DFT results

TS3 (AlCl2(H2O)-AsH2 + H3PO4, Al–As cleavage path, AlAs cluster model, aq.) (3 further explicit waters, etchant at 1 mol/L, a path on which the metal first binds the new group; at this point: Al-As breaks) was studied in B3LYP-D4/C-PCM, where its Al-As distance (bond to the leaving group) equals 3.569 Å and its magnitude of the imaginary frequency equals 32 cm-1.